Computed values

| crystal | space group | system | lab value | theory | remark | result |
|---|---|---|---|---|---|---|
| FeLi<sub>3</sub>Nb<sub>3</sub>Os<sub>2</sub>Sn<sub>3</sub> | Imm2 | - | - | mBEEF | - | average volume per atom 14.9 A^3/atom |
| TiWCAs | P-6m2 | - | - | SCAN | - | average volume per atom 13.0 A^3/atom |
| BaFeO<sub>6</sub>Ru | P312 | - | - | DFT-HSE06 | doubtful: it includes the strain energy of another functional's geometry | E<sub>f</sub> -1.48 eV atom⁻¹ |
| H<sub>2</sub>PdZr<sub>2</sub> | I4/mmm | - | - | DFT-PBEsol | - | mean density of states in a window of roughly ±0.2 eV centred on E<sub>F</sub> 0.606 states/eV per atom; direction-averaged ω<sub>p</sub> 4.942 eV; in-plane Drude plasma frequency 5.039 eV; ω<sub>p</sub> ∥ c 4.744 eV; orientation-averaged ρλ product 9.552 10⁻¹⁶ Ω m²; ab-plane ρ × λ 9.332 10⁻¹⁶ Ω m² |
| CsCl-type AlNi | - | - | - | r2SCAN+rVV10 | - | mean density of states in a window of roughly ±0.2 eV centred on E<sub>F</sub> 0.401 states/eV per atom; mean Fermi speed 7.177 10⁵ m/s |
| GeO<sub>7</sub>Sc<sub>2</sub>Si | Cm | -1.5% (001) biaxial strain | - | DFT-r2SCAN | - | total (electronic + ionic) dielectric constant 10.7 |
| Cu<sub>4</sub>Ti<sub>3</sub> | I4/mmm | +1% uniaxial deformation along [001], cell otherwise fixed | - | EAM (force field) | doubtful: it relaxed to a cell whose proportions differ from the given one's by over 8% | lowest zone-center optical phonon frequency (negative if imaginary) 96.30 cm-1 |
| PdTe<sub>5</sub> | Cmmm | under an applied pressure of 1.5 GPa | - | r2SCAN-L | - | calculated VBM–CBM gap 0.00 eV |
| Li2ScBiTe4 | P2/m | - | - | rev-vdW-DF2 | - | E<sub>f</sub> -0.90 eV atom⁻¹ |
| Al<sub>4</sub>As<sub>2</sub>NP | P-42m | +1% (001) biaxial strain | - | DFT-HSE06 | - | calculated VBM–CBM gap 0.69 eV |
| AlGaTi<sub>2</sub> | Fm-3m | - | - | DFT-HSE06 | without LO-TO splitting | highest-frequency Γ mode without LO–TO splitting 302 cm-1 |
| Sr3Sb2O8 | R-3m | - | - | HISS+SOC | - | calculated lowest direct bandgap 5.692 eV |
| GaGeTi<sub>4</sub> | P4/mmm | - | - | DFT-PBEsol | - | lowest zone-center optical phonon frequency (negative if imaginary) 129.1 cm-1; e-ph resistivity at 300 K (I ∥ ab) 45.74 μΩ cm; ρ<sub>c</sub> (phonon-limited, 300 K) 78.74 μΩ cm; electron-phonon mass enhancement parameter λ 0.307; mean free path of electrons at 300 K 5.381 nm |
| CoAsS | Pmn21 | +3.6% shear strain between [010] and [001] | - | DFT-r2SCAN | without LO-TO splitting | highest-frequency Γ mode without LO–TO splitting 399 cm-1 |
| Hf3RhCu2 | P4/mmm | - | - | r2SCAN+SOC | - | E<sub>f</sub> -0.36 eV atom⁻¹ |
| S<sub>5</sub>SeSn<sub>3</sub> | P3m1 | +1.5% (0001) biaxial strain | - | RS-DDH+SOC | - | calculated lowest direct bandgap 1.906 eV |
| Cl<sub>6</sub>SrTh | R-3 | [11-20], [0001] shear strain component = +1.5% | - | DFT-PBEsol | - | total (electronic + ionic) dielectric constant 7.5 |
| Ga4PAs2Sb | I-4 | - | - | DFT-HSE06 | - | cell parameter a 5.742 angstrom; unit-cell parameter c 11.47 angstrom; density ρ 5.104 g/cm^3; mean nearest-neighbour (NN) spacing 2.445 angstrom; average distance between Ga and its 4 nearest neighbours 2.488 angstrom |
| BrClSr | R-3m | -0.5% (11-20) biaxial strain | - | DFT (LDA) | - | strain energy E<sub>s</sub> 0.276 meV/atom; mean in-plane stress σ<sub>∥</sub> (positive = tensile) -0.270 GPa |
| Fr2CsK3Br6 | C2/m | - | - | r2SCAN+rVV10 | - | effective mass of electrons 0.36 m_e |
| B1 InN | - | - | InN (wurtzite, P63mc): density = 6.78 g/cm³ | DFT-PBEsol | - | density ρ 8.522 g/cm^3; mean nearest-neighbour (NN) spacing 2.324 angstrom; cell parameter a 4.648 angstrom; ⟨d⟩ from the N site to its 6 NNs 2.324 angstrom |
| GaIn<sub>3</sub>S<sub>2</sub>Se<sub>2</sub> | R3m | (0001) plane strained biaxially by +2%, remaining dimensions unchanged | - | r2SCAN+D3(BJ) | - | calculated lowest direct bandgap 0.799 eV |
| FH<sub>4</sub>K<sub>5</sub> | R-3m | - | - | r2SCAN+D3(BJ) | without LO-TO splitting | highest-frequency Γ mode without LO–TO splitting 830 cm-1 |
| AuSn | P2<sub>1</sub>/m | - | - | r2SCAN+rVV10 | - | mean density of states in a window of roughly ±0.2 eV centred on E<sub>F</sub> 0.410 states/eV per atom; mean Fermi speed 10.36 10⁵ m/s |